Simulation summary

Q: What does RPBE//r²SCAN+rVV10 give for the reaction Al* + F* + H2O(g) → Al(OH)* + HF(g) at a top Al atom (originally bonded to 5 F) on α-AlF3(01-12), 5c site (1.92 nm² cell) (remark: not checked against measurements)?
A: The reaction energy ΔE for taking up the ligand is 0.17 eV.

Task: estimate the r²SCAN-D4/SMD//B3LYP-D4 result for the aqueous-phase reaction Ga(NH2)2(NH3)-NHGa(NH2)2(NH3) + H2O2 breaking the Ga-N bond but not the O-O bond of H2O2 (cluster model of GaN) (3 further explicit waters, etchant at 1 mol/L, a path on which the metal first binds the new group) (remark: this method missed its lab check; the change with temperature is unreliable; the metal has fewer neighbors than in many solids, so may react far more easily than its film; the metal may hold too few waters; ωB97M-V's barriers on metals are below measured ones; forms with a further bridge, which can be much lower, were left out).
Answer: base-10 logarithm of the per-bond Eyring rate in s⁻¹ at 80 °C and an etchant concentration of 1 mol L⁻¹ 6.1

Q: What does r²SCAN on r²SCAN+rVV10 geometries give for a (0001) slab in vacuum with 7 cation layers cleaved from bulk wurtzite ZnO (space group P6_3mc) (2×2 cell, with 2 × (OH⁻ added on the positive face and H⁺ added on the negative face), doped with 2 N for O and 1 O vacancy per 36 Å² cell, dopants in the outermost cation layer at the polarization's negative face) (remark: not checked against measurements)?
A: The energy of solution of nitrogen from NH3, releasing H2O is 1.787 eV per N.

Q: What does r²SCAN give for Ru substituting for Si at the coherent interface of C54 TiSi2(001) with O-terminated α-quartz SiO2(0001) (substituting for Si 1.5 Å from the interface plane, one solute atom per 0.59 nm², matched at 1:1 surface cells, rotated by 0.1°, SiO2 strained by -2.9% and -3.4%, with a the shortest axis and c the longest) (remark: not checked against measurements; an idealized interface, with no sites tried inside the SiO2)?
A: The E_seg vs. substitutional solute in bulk TiSi2 (E_seg < 0: segregation favored) is -1.24 eV.

Task: estimate the r²SCAN result for titanium at an interstitial site (Ti_i) in AlInP2 (space group P-4m2) (remark: the spin is unsure; a lower state may be missing).
Answer: unpaired electron number in the q = +4 state 0.0, unpaired electron number in the q = +3 state 1, unpaired electron number in the q = +2 state 2, unpaired electron number in the q = +1 state 3, unpaired electron number in the q = 0 state 4 and m_loc(Ti), q = +3, PAW-sphere projection 0.59 μ_B

Q: What does r²SCAN give for an O atom (bonded to 2 In and 1 Zn; 3.80 Å from the defect) at interstitial H (charge -1; as a hydroxyl; nearest metals Zn at 2.3 Å, Zn at 2.6 Å, In at 2.7 Å, In at 2.7 Å and In at 3.0 Å) in amorphous In-Zn-O with In:Zn = 5:1 (remark: such values missed their lab check; a learned potential made the glass; it may ionize in a larger cell; metals trap two of the electrons, and in HSE06 such forms are almost never as stable as charge +1; includes a lasting rearrangement of the glass)?
A: The C_Q(¹⁷O) is 3.32 MHz and the η (EFG) is 0.56.

Task: estimate the r²SCAN-D4//ωB97X-D3(BJ) result for the pre-reaction adduct of RuOF4 and (CH3)3CNH2 on the gas-phase protolysis path yielding RuO((CH3)3CNH)F3 + HF (singlet) (remark: not checked against measurements).
Answer: relative enthalpy at 298 K (vs. separated reactants) -125.0 kJ/mol

Task: estimate the r²SCAN ΔSCF on r²SCAN+rVV10 geometries result for an O atom (bonded to C; one of 2 alike) of intact adsorbed Co(CO)3(NO) on Ir(111) with one fcc-bound O atom per four top-layer Ir atoms (2×2 periodicity) (coverage 0.98 per nm²) (remark: not checked against measurements; partly dissociated, with a bond stretched by over 18%; at best metastable, as a reacted form is lower).
Answer: BE(O 1s) + Φ(adsorbate-free surface) − BE(O 1s, O bonded to C in Co(CO)3(NO) gas) -1.85 eV, O 1s BE shift, initial-state part (adsorbate-free surface WF added, reference: O bonded to C in gas-phase Co(CO)3(NO)) 0.57 eV and electronic relaxation part of the work-function-corrected oxygen 1s XPS shift vs. O attached to C in Co(CO)3(NO) vapour (Φ of the adsorbate-free surface added) -2.42 eV

Task: estimate the r²SCAN-D4//ωB97X-D3(BJ) result for the gas-phase ion-pair formation e⁻ + Sc(OH)(OiPr)2 → Sc(OiPr)2⁺ + OH⁻ + e⁻ (remark: not checked against measurements).
Answer: thermodynamic threshold energy at 0 K 9.08 eV

Task: estimate the r²SCAN result for an O atom (bonded to 3 In and 1 Ga; 3.93 Å from the defect) at interstitial H (charge +1; as a hydroxyl; nearest metals In at 2.4 Å, In at 2.6 Å, Ga at 2.8 Å, In at 2.8 Å and In at 3.0 Å) in amorphous In-Ga-O with In:Ga = 3:1 (remark: such values missed their lab check; a learned potential made the glass; includes a lasting rearrangement of the glass).
Answer: C_Q(¹⁷O) 1.85 MHz and η (EFG) 0.05

Q: What does r²SCAN+rVV10 give for Zr adatom on free-standing O-doped 1H-MoTe2 monolayer (one upper-face Te replaced by O) (remark: this method missed its lab check)?
A: The energy of the transition state for crossing the sheet, with the free atom as zero is -2.02 eV, the transition-state energy for passing through the sheet, relative to bulk Zr is 3.93 eV and the energy of the penetration transition state referenced to the adatom on the pristine sheet is 0.22 eV.

Task: estimate the r²SCAN+rVV10//rev-vdW-DF2 result for the reaction Co(CO)3(NO)* → Co(CO)2(NO)* + CO* on Co/Si-terminated CoSi(100) precovered with 12.8 H per nm² (1.17 nm² cell) (remark: the same calculation in rev-vdW-DF2 missed its lab check on clean surfaces' barriers; the layer rearranges into a higher form than its reference, and a lower one may exist; the barrier may be far too high, as the top wasn't joined to the reactant; no saddle, as the path falls straight to the products; the slab's lower magnetic state isn't used).
Answer: highest energy on the proposed pathway, relative to the vapor-phase reactant -0.86 eV

Q: What does DD-r²SCAN give for a silicon dopant on a hafnium site (Si_Hf) in hafnium zirconate (space group Pc) (net spin 1 μB at charge -1 and 0 μB at charge -2) (remark: a lower electronic state was found; the host also self-traps holes; such values missed their lab check)?
A: The photoluminescence linewidth at 0 K for recombination of a valence-band hole with the defect in charge state -2 is 0.62 eV.

Q: What does r²SCAN+rVV10 give for a Zr atom (in C9H17N2Zr; bonded to 2 N and 5 C, and to 2 O of the surface) of the adsorbed product of the step O-H* + ZrCp(NMe2)3 → O-Zr(C5H5)(NMe2)2* + HNMe2 on hydroxyl-terminated monoclinic HfO2 (-111) (terminal OH: 2.3 nm⁻², bridging OH: 2.3 nm⁻², H2O: 2.3 nm⁻²) (coverage 0.76 per nm²) (remark: the product may have lower forms)?
A: The minimum Zr–N bond length is 2.08 angstrom, the largest bond length d(Zr–N) is 2.10 angstrom, the minimum Zr–C bond length is 2.52 angstrom, the largest bond length d(Zr–C) is 2.57 angstrom, the shortest adsorbate–surface Zr–O distance is 2.17 angstrom and the length of the longest bond from zirconium to surface oxygen is 2.29 angstrom.

Task: estimate the r²SCAN+rVV10 result for the reaction Sn* + 4 F* + 4 Si(CH3)3(OCH3)(g) → Sn vacancy + Sn(OCH3)4(g) + 4 SiF(CH3)3(g) at a top Sn atom (originally bonded to 5 O and 1 F) on rutile SnO2(110) fluorinated to a coverage of 9.3 F atoms/nm² (1.29 nm² cell) (remark: this method missed its lab check on which materials etch; sensitive to the slab's thickness).
Answer: overall energy of reaction per atom etched 5.03 eV

Task: estimate the r²SCAN+rVV10 result for anatase TiO2 with 1 Dy for Ti and 1 F for O in 16 formula units (lowest arrangement found, stress-free, space group Pm, the ideal anatase cell's axes a ≤ b) (remark: not checked against measurements; functionals give different space groups).
Answer: a-axis lattice constant 3.779 angstrom, lattice parameter b 3.802 angstrom, unit cell parameter c 9.767 angstrom, cell volume per formula unit 35.08 Å^3 and maximum angular distortion of the unit cell from 90° 0.1 degrees